{"compound": "Sc4AsSe3", "space_group": "I4/mmm", "method": "r2SCAN meta-GGA", "atomic volume [A^3/atom]": 20.4}
{"compound": "Y2Zn15Al2", "space_group": "R-3m", "method": "r2SCAN meta-GGA", "atomic volume [A^3/atom]": 15.6}
{"compound": "TmFe3Si2", "space_group": "Pmmn", "method": "r2SCAN meta-GGA", "atomic volume [A^3/atom]": 14.3}
{"compound": "ZrTi3Sb2", "space_group": "I4mm", "method": "r2SCAN meta-GGA", "atomic volume [A^3/atom]": 19.8}
{"compound": "RuGa15Bi8P8", "space_group": "P1", "method": "r²SCANh", "atomic volume [A^3/atom]": 24.9}
{"compound": "Sc8FeCu2", "space_group": "C2/m", "method": "r2SCAN meta-GGA", "atomic volume [A^3/atom]": 20.0}
{"compound": "YNb31N32", "space_group": "Pm-3m", "method": "r2SCAN meta-GGA", "atomic volume [A^3/atom]": 10.8}
{"compound": "CaMoN2", "space_group": "P63/mmc", "system": "no spin", "method": "r2SCAN meta-GGA", "atomic volume [A^3/atom]": 11.2}